Crystal  Space group  Case  Method  Result
Ti₂HfC₃  No. 139  -  GGA-PBEsol  min. optical phonon freq. at Γ (imag. as negative) 179.8 cm-1
TiInO3  R3c  -  PET-OMat-S (machine-learned potential)  min. optical phonon freq. at Γ (imag. as negative) -155.4 cm-1
zinc-blende GeC  F-43m  +1.2% uniaxial strain along [111]  r²SCAN  min. optical phonon freq. at Γ (imag. as negative) 655.3 cm-1; orientationally averaged electronic relative permittivity ε_r,∞ 7.614; isotropically averaged refractive index n(λ → ∞) 2.759; linear birefringence (e-ray index minus o-ray index) 0.036
ordered Zr₀.₅Ti₀.₅N  No. 123  -0.8% biaxial strain in the (001) plane  PET-OMAD-S (machine-learned potential)  min. optical phonon freq. at Γ (imag. as negative) 229.1 cm-1
beta-tin Ge  I41/amd  -  vdW-DF-cx  min. optical phonon freq. at Γ (imag. as negative) 52.83 cm-1
ordered WSe₀.₅Te₁.₅  No. 156  -2.4% biaxial strain in the (0001) plane  PBE+D3(BJ)  min. optical phonon freq. at Γ (imag. as negative) 29.13 cm-1
Sn₃N₄  No. 220  -  GGA-PBE  min. optical phonon freq. at Γ (imag. as negative) 76.20 cm-1
La2LuAlO6  R-3  -  SevenNet-0+D3(BJ) (machine-learned potential)  min. optical phonon freq. at Γ (imag. as negative) 67.75 cm-1
ordered CdSe₀.₂₅Te₀.₇₅  No. 156  -  MACE-MPA-0 (machine-learned potential)  min. optical phonon freq. at Γ (imag. as negative) 22.74 cm-1
rhombohedral Sb  No. 166  -2.25% uniaxial strain along [1-100], other dimensions held  r²SCAN  min. optical phonon freq. at Γ (imag. as negative) 106.6 cm-1
gamma-CuTi-type TiAg  -  -0.75% uniaxial strain along [100]  EAM (force field)  min. optical phonon freq. at Γ (imag. as negative) 83.32 cm-1
CoCu₃  No. 187  -  MACE-MPA-0 (machine-learned potential)  min. optical phonon freq. at Γ (imag. as negative) 75.18 cm-1
ordered Mg₀.₅Hg₀.₅Te  No. 156  -  GGA-PBE  min. optical phonon freq. at Γ (imag. as negative) 27.39 cm-1
Sc2AsPO8  I-4m2  -  SevenNet-0+D3(BJ) (machine-learned potential)  min. optical phonon freq. at Γ (imag. as negative) 99.05 cm-1
ordered Ga₀.₂₅Al₀.₇₅S  No. 121  -  MACE-MPA-0 (machine-learned potential)  min. optical phonon freq. at Γ (imag. as negative) -127.0 cm-1
Hf3ZrO8  P-42m  -3% uniaxial strain along [001]  r²SCAN  min. optical phonon freq. at Γ (imag. as negative) 80.72 cm-1; orientationally averaged electronic relative permittivity ε_r,∞ 4.879; isotropically averaged refractive index n(λ → ∞) 2.209; linear birefringence (e-ray index minus o-ray index) -0.119